First-principles data

[DFT-r2SCAN] ordered Hf0.5Zr0.5Se0.5S2.5 (Pm, No. 6): volume = 22.1 Å³/atom
[r2SCAN+rVV10] Cd3Te2S (Cmc21, No. 36): volume = 31.1 Å³/atom